r²SCAN gives TaNiPd2 (Pmmn, orthorhombic) a resistivity times mean free path along worst axis of 23.9 ×10⁻¹⁶ Ω m². r²SCAN predicts that HfFeSn (Cmcm, orthorhombic) has a resistivity times mean free path along worst axis of 36.7 ×10⁻¹⁶ Ω m². r²SCAN predicts that LaHfPd4Al2 (P-6m2) has a resistivity times mean free path along worst axis of 30.7 ×10⁻¹⁶ Ω m². r²SCAN predicts that PuZrAs2 (R-3m) has a resistivity times mean free path along worst axis of 974 ×10⁻¹⁶ Ω m². r²SCAN predicts that Nb12Pt3In (Pmmm, orthorhombic) has a resistivity times mean free path along worst axis of 21.1 ×10⁻¹⁶ Ω m². r2SCAN+rVV10 gives Rb5Pb3Br12 (P-62m, hexagonal) a resistivity times mean free path along worst axis of 290 ×10⁻¹⁶ Ω m². r²SCAN predicts that Fe2IrSi (Immm, orthorhombic) has a resistivity times mean free path along worst axis of 17.7 ×10⁻¹⁶ Ω m² and a spin polarisation of current of 37 %. r²SCAN predicts that Sc5HfZn4 (P4/mmm, tetragonal) has a resistivity times mean free path along worst axis of 35.6 ×10⁻¹⁶ Ω m². r²SCAN gives U2Co3Al (P63/mmc) a resistivity times mean free path along worst axis of 32.0 ×10⁻¹⁶ Ω m². r²SCAN predicts that ZrZn12 (I4/mmm, tetragonal) has a resistivity times mean free path along worst axis of 18.6 ×10⁻¹⁶ Ω m². r2SCAN+rVV10 gives AuSnTe (Pca2_1, orthorhombic) a resistivity times mean free path along worst axis of 24.1 ×10⁻¹⁶ Ω m². r²SCAN gives La4B3C4 (P2/m, monoclinic) a resistivity times mean free path along worst axis of 62.1 ×10⁻¹⁶ Ω m². r²SCAN gives LaPt2CuGa (I-4m2) a resistivity times mean free path along worst axis of 20.2 ×10⁻¹⁶ Ω m². r²SCAN gives Sr2AgIn3 (Cm, monoclinic) a resistivity times mean free path along worst axis of 33.3 ×10⁻¹⁶ Ω m². r²SCAN gives DyOs2Si2 (I4/mmm, tetragonal) a resistivity times mean free path along worst axis of 14.1 ×10⁻¹⁶ Ω m². r²SCAN predicts that Y5Ge2B8 (P4/mbm) has a resistivity times mean free path along worst axis of 31.3 ×10⁻¹⁶ Ω m². r²SCAN gives AgSnTeS4 (Imma, orthorhombic) a resistivity times mean free path along worst axis of 62.0 ×10⁻¹⁶ Ω m². r²SCAN gives Ba5Pt2Au (Cmcm, orthorhombic) a resistivity times mean free path along worst axis of 129 ×10⁻¹⁶ Ω m². r²SCAN predicts that Ta3WMn2 (P4/mmm, tetragonal) has a resistivity times mean free path along worst axis of 14.5 ×10⁻¹⁶ Ω m². r²SCAN gives Mg4Ni (Ibam, orthorhombic) a resistivity times mean free path along worst axis of 21.1 ×10⁻¹⁶ Ω m². r²SCAN predicts that Ta3CrAl2C2 (P3m1, trigonal) has a resistivity times mean free path along worst axis of 50.2 ×10⁻¹⁶ Ω m² and a spin polarisation of current of -4 %. r²SCAN gives TmRh3B2 (P6/mmm) a resistivity times mean free path along worst axis of 30.0 ×10⁻¹⁶ Ω m². r²SCAN gives BaNi2Al (Pmmn, orthorhombic) a resistivity times mean free path along worst axis of 71.1 ×10⁻¹⁶ Ω m². r²SCAN gives RhPt12In3 (P4/mmm) a resistivity times mean free path along worst axis of 19.5 ×10⁻¹⁶ Ω m² and a spin polarisation of current of -4 %. r2SCAN+rVV10 gives HgMnTe2 (R3m, rhombohedral) a resistivity times mean free path along worst axis of 26.8 ×10⁻¹⁶ Ω m² and a spin polarisation of current of 60 %. r²SCAN gives Zr2B (C2/m, monoclinic) a resistivity times mean free path along worst axis of 48.0 ×10⁻¹⁶ Ω m². r²SCAN predicts that YSc12Zr5 (C2/m, monoclinic) has a resistivity times mean free path along worst axis of 86.7 ×10⁻¹⁶ Ω m² and a spin polarisation of current of 1 %. r²SCAN predicts that W4Cr5 (I4/mmm, tetragonal) has a resistivity times mean free path along worst axis of 24.2 ×10⁻¹⁶ Ω m². r²SCAN predicts that Ti3CuC (Cmcm, orthorhombic) has a resistivity times mean free path along worst axis of 27.9 ×10⁻¹⁶ Ω m². r²SCAN predicts that ScNi2RhB (P4/mmm, tetragonal) has a resistivity times mean free path along worst axis of 12.8 ×10⁻¹⁶ Ω m². r²SCAN gives Ba3YSn2O9 (P-3m1, trigonal) a resistivity times mean free path along worst axis of 49.8 ×10⁻¹⁶ Ω m² and a spin polarisation of current of -99 %. r²SCAN gives HfRuIn5 (P4/mmm, tetragonal) a resistivity times mean free path along worst axis of 19.5 ×10⁻¹⁶ Ω m².